Crystal; Symmetry; Case; Functional; Remark; Result
trigonal cobalt platinum nickel silicide (Co3Pt2NiSi3); #156; -; DFT-r2SCAN; -; lowest optical phonon at the zone centre (negative if imaginary) 83.73 cm⁻¹
rhombohedral lead tantalum ruthenium oxide (Pb2TaRuO6); #148; -; DFT-r2SCAN; -; volume 13 Å³ per atom
Fischer's salt (CoK3N6O12); -; neutral hydrogen interstitial defect, 44-atom simulation cell; DFT-HSE06; doubtful; calculated widest gap near the Fermi level 2.672 eV
tetragonal intermetallic MgTi2Pd9; #123; neutral palladium monovacancy (site 1 of 4), 48-atom simulation cell; DFT-r2SCAN; -; "mean outward shift of the defect site's first shell of neighbours -0.023 Å; largest shift of a host atom 0.058 Å"